Calculations on As on Si's site next to interstitial N in diamond cubic Si (space group Fd-3m) (charge +1, spin 1/2, about C1 symmetry, nucleus: Si with 4 Si at 2.37 to 2.46 Å, 3.3 Å from the atom with the most spin) with PBEsol on HSE06 geometries (remark: this charge is never the stable one; the isotropic part lacks core polarization) yield a ²⁹Si isotropic hf coupling (A_xx + A_yy + A_zz)/3 of -84.5 MHz and an axial component b of the ²⁹Si hyperfine tensor (A∥ = a + 2b) of -2.57 MHz. Calculations on gaseous InMePh (name: methyl(phenyl)indium) with ωB97X-D3(BJ) yield a length of the shortest bond between central In and ligand C of 2.169 Å, a max. central atom-ligand distance d(In-C) of 2.180 Å and a θ_C-In-C of 115 °. With r2SCAN+rVV10, we obtain for anatase TiO2:In,F (1 In replacing Ti, 1 F replacing O, 8-formula-unit cell) (lowest arrangement found, stress-free, space group Cmm2) (remark: not checked against measurements) a smallest of the lattice parameters a, b and c of 3.782 Å, a length of the intermediate cell axis of 3.797 Å, a largest unit cell length of 9.919 Å, a formula unit volume V_fu of 35.61 Å3 and a maximum deviation of the atoms from their ideal crystallographic positions of 0.53 Å. With HSE06 on r2SCAN+rVV10 geometries, we obtain for a Zn vacancy at the 180° domain wall on (21-30) in wurtzite ZnO (an IDB* with a kink every 2½ cells, whose step moves those kinks, charge -2, one defect per 89 Å² of wall) (remark: not checked against measurements) an intrinsic domain-wall motion barrier (no defect) for the same wall area of 0.486 eV. With TASK on r2SCAN geometries, we obtain for N-doped GaAs (F-43m, 6.25% of As sites substituted, 1.4×10²¹ cm⁻³) (periodic array of neutral dopants, at the undoped r2SCAN lattice, no spin-orbit coupling) (remark: not checked against measurements) an electron–dopant coupling strength (RMS matrix element × cell volume, Δk = 1.11 Å⁻¹, 0.41 eV from the CB edge) of 120 eV Å³. Calculations on the dissociation of adsorbed CHNCC into adsorbed CCNC and H on the Al/Co-terminated CoAl(110) surface with harmonic transition-state theory on RPBE//rev-vdW-DF2 (remark: the program warned about an electronic state) yield a log10 of the forward rate coefficient in s⁻¹ at 200 °C of 9.6, a log10 of the forward rate coefficient in s⁻¹ at 300 °C of 10.3, a log10 of the forward rate coefficient in s⁻¹ at 400 °C of 10.9 and a log10 of the reverse rate coefficient in s⁻¹ per surface site at 300 °C, for unit coverages of the reacting species of 6.9. With r2SCAN+rVV10, we obtain for a C atom (bonded to H and 2 C; one of 5 alike) of intact adsorbed benzaldehyde on dried amorphous SiO2, with strained, exposed Si and 1.4 free OH per nm² (coverage 0.69 per nm²) (remark: one small patch, and a learned potential made the glass; the surface is metastable, as it has a lower form; at best metastable, as a reacted form is lower) a C–H bond length of 1.08 Å, a min. C-C bond distance of 1.39 Å, an upper end of the C–C bond-length range of 1.40 Å and a vertical offset Δz from the highest non-H atom of the pre-adsorption surface of 1.1 Å. Calculations on the CHC-covered Si-terminated HfSi(210) surface (cell axes b < c < a) (1.07 nm² cell) with rev-vdW-DF2 yield a Φ at 6.5 adsorbates per nm² of 4.17 eV, an average net Bader charge on each adsorbate at 6.5 nm^-2 of -1.63 e, a Φ at 7.5 adsorbates per nm² of 4.23 eV, an average net Bader charge on each adsorbate at 7.5 nm^-2 of -1.59 e, a Φ at 8.4 adsorbates per nm² of 4.00 eV and an average net Bader charge on each adsorbate at 8.4 nm^-2 of -1.36 e. Calculations on a C atom (bonded to 4 C) of intact adsorbed tBuCOOH on clean (110) surface of molybdenum (coverage 0.89 per nm²) with r2SCAN ΔSCF on r2SCAN+rVV10 geometries (remark: not checked against measurements) yield a core-level C 1s binding-energy shift (relative to C bonded to 4 C in gaseous tBuCOOH, after adding the adsorbate-free surface's work function) of -1.26 eV, an initial-state part of the C 1s shift (relative to C bonded to 4 C in gaseous tBuCOOH, after adding the adsorbate-free surface's work function) of 0.71 eV and a final-state (screening) part of the C 1s shift (relative to C bonded to 4 C in gaseous tBuCOOH, after adding the adsorbate-free surface's work function) of -1.97 eV. Calculations on an O atom (bonded to 1 In, 1 Ga and 1 Zn; 2.03 Å from the defect) at interstitial H (charge -1; as a hydroxyl; nearest metals Zn at 2.5 Å, In at 2.7 Å, Zn at 2.7 Å, In at 3.0 Å and Ga at 3.1 Å) in amorphous InGaZnO_x (In/Ga/Zn molar ratio 2/2/1) with LAK on r2SCAN geometries (remark: such values missed their lab check; a learned potential made the glass; metals trap two of the electrons, and in HSE06 such forms are almost never as stable as charge +1) yield a C_Q(¹⁷O) of 3.99 MHz. Calculations on Ag_5 on Ru(0001)-(2×2)-O (0.25 ML, hcp sites) (lowest heaped or upright form) with r2SCAN+rVV10 (remark: the slab's magnetism may be an artefact) yield a shortest Ag-Ag internuclear distance in the cluster of 2.71 Å, a shortest interatomic distance to Ru in the surface of 2.75 Å, a Bader net charge on the supported cluster (positive = electron-deficient) of 0.41 e, a net spin magnetization of the cluster by Hirshfeld partitioning of 0.0 μ_B and an adhesion energy from a single-point free-cluster reference at the supported geometry (positive if bound) of 7.62 eV. Calculations on IrH(PF3)* → IrH* + PF3* on Si-terminated IrSi(011) (b < a < c) with rev-vdW-DF2 (remark: this method puts whole depositions too far uphill) yield a ΔE_rxn (species adsorbed separately) of 1.03 eV.